Calculated properties

TiAu12Ag3 (P4/mmm), neutral Ag vacancy (site 1 of 2), 32-atom cell / PBEsol+DMFT / long-time d-shell moment in the paramagnet (maximum over sites): 0.860 μ_B / largest instantaneous d-electron local moment: 1.780 μ_B
HgSr2Ge (Fm-3m), (110)-oriented surface, 10.9 Å film / GGA-PBEsol / workfunction: 2.8 eV
Pt12W (Im-3) / MACE-MPA-0 (machine-learned potential) / Hill shear modulus: 59.06 GPa / isotropic Young's modulus in the Voigt–Reuss–Hill (VRH) scheme: 161.8 GPa / elastic constant C11: 286.6 GPa / elastic constant C12: 167.6 GPa / elastic constant C44: 58.75 GPa / Poisson's ratio (Voigt–Reuss–Hill average): 0.370
Mo2Ir3B5 (Imm2), neutral Ir vacancy (4-fold site), 50-atom cell, from the pure elements / HSE06 hybrid DFT (remark: doubtful: it includes the strain energy of another functional's geometry) / defect formation energy: 4.0 eV
willemite (zinc orthosilicate) / GGA-PBEsol / static relative permittivity: 7 [experimental value: static permittivity 6.6 (willemite, ceramic, millimetre-wave frequency)]
Ga2Al2Ti2CdLi (Fmm2) / MACE-MPA-0 (machine-learned potential) / bulk modulus B0: 91 GPa
CoRhSrSi2 (I-4m2), Sn dopant on a Si site (Sn(Si)), 1 in 10 / rVV10 (remark: doubtful: it includes the strain energy of another functional's geometry) / ΔE_sub: 0.9 eV
Ru4MoTi5 (P4/mmm) / GGA-PBEsol / DOS within ~0.2 eV of EF: 0.532 states/eV per atom / Hill shear modulus: 97.76 GPa / isotropic Young's modulus in the Voigt–Reuss–Hill (VRH) scheme: 255.8 GPa / elastic constant C11: 389.2 GPa / elastic constant C12: 152.9 GPa / elastic constant C13: 129.3 GPa
Al4In4P3As5 (Cm), Cd dopant on an In site (Cd(In)) (site 2 of 4), 1 in 8 / optB88-vdW (remark: doubtful: it includes the strain energy of another functional's geometry) / ΔE_sub: 0.7 eV
L12 Pd3V / DFT-LDA / DOS within ~0.4 eV of EF: 1.047 states/eV per atom / near-EF spin polarization: 73.29 % / largest single-site spin moment (m_max): 1.395 μ_B
Ga4In2P5As (R3) / HSE06 hybrid DFT / theoretical widest DOS gap near the Fermi level EF: 1.690 eV / theoretical gap between the highest occupied and lowest unoccupied levels: 1.690 eV
Ga2In4B2As7N (Cm), far pair / HSE06 hybrid DFT / theoretical gap between the highest occupied and lowest unoccupied levels: 0.000 eV
Co2PdNi (P-6m2) / r²SCAN-L / DOS within ~0.4 eV of EF: 1.041 states/eV per atom / near-EF spin polarization: -68.38 % / largest single-site spin moment (m_max): 1.814 μ_B
Al3NiHf2 (P63/mmc), Zr dopant on a Hf site (Zr(Hf)), 1 in 12 / r2SCAN meta-GGA / a: 5.226 Å / c-axis length: 8.168 Å / average of the 16 shortest interatomic distances from the doping site: 3.061 Å / volume change per atom: 0.218 %
IrRuLaP2 (P4/nmm), (100)-oriented surface, 6.3 Å film / GGA-PBEsol / workfunction: 3.9 eV
Co2B (I4/mcm), Ni substituting for Co, 1 in 16 / PET-OMat-S (machine-learned potential) / ΔE_sub: 0.1 eV
TiLu2MgO6 (R-3), (11-20)-oriented surface, 5.4 Å film / r²SCAN+rVV10 / valence band maximum below the vacuum level: 6.5 eV
radium oxide (P63/mmc), (11-20)-oriented surface, 15.5 Å film / r²SCAN+SOC (remark: doubtful: it includes the strain energy of another functional's geometry) / surface formation energy: 0.6 J m-2
Mo2Ru2CN (Pm), neutral Ru vacancy (next to 1 C and 2 N), 36-atom cell, from the pure elements / HSE06 hybrid DFT (remark: doubtful: it includes the strain energy of another functional's geometry) / defect formation energy: 1.4 eV
HgIn4As4Se (R3m) / GGA-PBEsol / bulk modulus B0: 55 GPa
γ-manganese tetraphosphide, Ru dopant on a Mn site (Ru(Mn)) (site 2 of 2), 1 in 8 / WC / theoretical widest DOS gap near the Fermi level EF: 0.292 eV / theoretical gap between the highest occupied and lowest unoccupied levels: 0.292 eV [experimental value: undoped MnP4 (monoclinic 8-layer (8L), C2/c): band gap 0.28 eV (single crystal, thermal gap, twice the resistivity activation energy, resistivity vs temperature)]
calcium aluminum silicon nitride (P21), (100)-oriented surface, 4.9 Å film / N12-SX / theoretical bandgap energy: 2.7 eV [experimental value: bulk CaAlSiN3 (orthorhombic, Cmc21): band gap 4.91 eV]
Al2CuAg2 (R-3m), (10-11)-oriented surface, 4.9 Å film / HISS / theoretical bandgap energy: 0.0 eV
Cu6Zn6In (C2/m), neutral Zn vacancy (site 3 of 3), 26-atom cell / HSE03 / DOS within ~0.4 eV of EF: 0.230 states/eV per atom